Within LDA, a 2D form of Sb$_{2}$SeTe$_{2}$ (strained +2.25% along both in-plane axes) is found to have a hole mass (harmonic mean over directions) of 0.639 m_e, an energy relative to the unstrained cell of 7.995 meV/atom and a mean in-plane stress, positive in tension of 1.825 N/m.
Within mBJ, Hg$_{3}$S$_{2}$Se (space group R3, no. 146) is found to have a hole mass (harmonic mean over directions) of 0.177 m_e.
Within LDA (VWN), In$_{2}$O$_{2}$ClBr (space group Pmm2, no. 25) (remark: doubtful) is found to have a hole mass (harmonic mean over directions) of 0.899 m_e.
AgAlSSe (space group Cc, no. 9) (under biaxial strain of +1.5% in the (010) plane) was studied in PW91, where its hole mass (harmonic mean over directions) equals 0.490 m_e.